With HSE06 ΔSCF on r2SCAN+rVV10 geometries, we obtain for a surface Hf atom (bonded to 5 O and N, and to O of the adsorbate; 1.2 Å below the adsorbate-free surface's top heavy atom) beside reacted hexafluoroacetylacetone (enol) (split into C5HF6O2 (on Hf) and H (on O)) on aminated monoclinic HfO2(001), with 3.8 bridging NH2 and 3.8 bridging OH per nm² (coverage 0.95 per nm²) (remark: its lab check passed, but had no case like this; the surface is metastable, as it has a lower form; its calibration, in a metal, may not carry over; other products may be lower; less sure for a transition metal in a compound) a Hf 4f7/2 core ionization energy (relative to the vacuum level of the surface with no adsorbate, calibrated using one experimental peak) of 21.07 eV.